Simulation summary

Ba$_6$SSe$_3$Te$_2$ (space group C2/m, monoclinic), (100) biaxial strain, ε = -2.4%
functional: PET-OMat-S+D3(BJ) (machine-learned potential)
V/N: 36.1 Å^3/atom

La2Pd3PtAgGa3 (space group Cm), -1% biaxial strain in the (001) plane
functional: hybrid DFT (HSE06)
electronic DOS in a window of about ±0.4 eV centered on the Fermi energy: 0.402 states/eV per atom

BiPTe$_3$ (space group R3m, rhombohedral)
functional: r2SCAN+D3(BJ)
average electron effective mass: 0.14 m0

Au$_3$PdSr$_4$ (space group Pmm2, orthorhombic)
functional: DFT (PBEsol)
formation energy from the elements: -0.69 eV per atom

SnS2 (space group P21/c)
functional: DFT-LDA
average electron effective mass: 0.31 m0

VWSiC3 (space group P3m1)
functional: DFT (r2SCAN)
formation energy from the elements: 0.12 eV per atom

AgCu$_4$Ru$_3$ (space group P2/m, monoclinic)
functional: DFT (PBEsol)
formation energy from the elements: 0.33 eV per atom

Au$_5$Sn (space group R32, rhombohedral), under +4.5% shear between [0001] and [1$\bar{1}$00]
functional: DFT (r2SCAN)
⟨d$_{NN}$⟩: 2.899 Å
smallest first-neighbour distance of tin: 2.922 Å
d$_{max}$ from Sn to its first coordination shell: 3.035 Å

C$_6$H$_{18}$Cl$_2$N$_2$Pd (space group C2/m, monoclinic)
functional: DFT-LDA
remark: doubtful: it includes the strain energy of another functional's geometry
formation energy from the elements: -0.39 eV per atom

C$_{20}$H$_{16}$Br$_4$FeS$_8$Se$_8$ (space group P$\bar{1}$, triclinic), (010) biaxial strain, ε = -0.8%
functional: DFT-LDA
magnetic moment per atom: 0.08 Bohr magnetons per atom

nitrogen (space group P$\bar{1}$, triclinic), under 3 GPa pressure
functional: HSE06+D3(BJ)
average electron effective mass: 1.02 m0

SnSi7C8 (space group R3m), -1% biaxial strain in the (0001) plane
functional: DFT (r2SCAN)
cell parameter a: 3.108 Å
c-axis length: 62.00 Å
ρ: 3.951 g/cm³
⟨d$_{NN}$⟩: 1.890 Å
smallest first-neighbour distance of carbon: 1.835 Å
d$_{max}$ from C to its first coordination shell: 2.033 Å

SrCuTiH6 (space group F-43m)
functional: DFT (PBEsol)
magnetic moment per atom: 0.12 Bohr magnetons per atom

Re3Se2Te4 (space group P3m1)
functional: DFT-LDA
electronic DOS in a window of about ±0.2 eV centered on the Fermi energy: 0.934 states/eV per atom

Zr2Mo3Ni (space group R-3m)
functional: SevenNet-l3i5 (machine-learned potential)
elastic constant C$_{44}$: 28.89 GPa
ν$_H$: 0.421
polycrystalline longitudinal sound velocity: 4.973 km/s
v$_t$ (polycrystal): 1.836 km/s
θ$_D$ from the mean sound velocity: 239.2 K

BrCN (space group Pmmn, orthorhombic)
functional: rVV10
computed minimum direct band gap: 4.539 eV

AlSbSeZn (space group R3m, rhombohedral)
functional: WC
remark: without LO-TO splitting
maximum zone-center phonon frequency (no LO-TO splitting): 345 cm^-1

ordered Hg$_{0.5}$Cd$_{0.5}$S (space group R3m, rhombohedral)
functional: DFT (PBEsol)
V/N: 25.2 Å^3/atom

MgC2 (space group P42/mnm), +1.6% biaxial strain in the (001) plane
functional: HSE06+BSE
reflectance R at λ = 589 nm: 12.53 %
index of refraction at 589 nm: 2.096

TiVPtS6 (space group Cm), -1% biaxial strain in the (010) plane
functional: PBEsol+DMFT
largest lasting magnetic moment of any d shell in the paramagnetic regime: 0.869 μB
maximum equal-time d-shell moment: 1.907 μB
quasiparticle mass enhancement 1/Z: 1.797

MoPt (space group Pmma), +0.5% uniaxial strain along [100]
functional: WC
electronic DOS in a window of about ±0.2 eV centered on the Fermi energy: 0.745 states/eV per atom
⟨v$_F$⟩: 3.691 10⁵ m/s

As$_2$In$_4$NP (space group P3m1, trigonal)
functional: HSEsol
computed electronic band gap: 0.00 eV

CrFe$_5$Tl$_2$ (space group I4/mmm, tetragonal)
functional: DFT (PBEsol)
elastic constant C$_{13}$: 107.5 GPa
elastic constant C$_{33}$: 186.0 GPa
elastic constant C$_{44}$: 74.88 GPa
maximum local spin moment: 2.466 μB
ν$_H$: 0.320
polycrystalline longitudinal sound velocity: 4.286 km/s

PdAu4Ag (space group F-43m)
functional: DFT (PBEsol)
formation energy from the elements: 0.15 eV per atom

ordered LaSe$_{0.8}$S$_{0.2}$ (space group I4/mmm, tetragonal)
functional: DFT (PBEsol)
formation energy from the elements: -2.07 eV per atom

Co4EuP3 (space group P4/mmm), -1% biaxial strain parallel to (001)
functional: DFT (PBEsol)
V/N: 13.1 Å^3/atom

Ag2Cu4Ni3Sn3 (space group P3m1)
functional: PET-OMat-S (machine-learned potential)
formation energy from the elements: 0.00 eV per atom

NaC (space group Fm-3m)
functional: DFT (PBEsol)
formation energy from the elements: 2.63 eV per atom
lab value: Na2C2 (I41/acd): formation enthalpy = 17.2 kJ/mol

Cs$_2$SiZn (space group Cmcm, orthorhombic)
functional: hybrid DFT (HSE06)
remark: doubtful: it includes the strain energy of another functional's geometry
formation energy from the elements: 0.02 eV per atom

Al$_7$Nb$_2$NiTi$_2$ (space group Imm2, orthorhombic)
functional: DFT (r2SCAN)
electronic DOS in a window of about ±0.4 eV centered on the Fermi energy: 0.530 states/eV per atom

AgLuSe$_2$ (space group P$\bar{4}$2$_1$m, tetragonal)
functional: hybrid DFT (HSE06)
computed minimum direct band gap: 1.952 eV

As$_4$AuHf$_2$ (space group P$\bar{4}$m2, tetragonal), same cell size and shape as Hf$_2$CuAs$_4$
functional: hybrid DFT (HSE06)
electronic DOS in a window of about ±0.2 eV centered on the Fermi energy: 0.148 states/eV per atom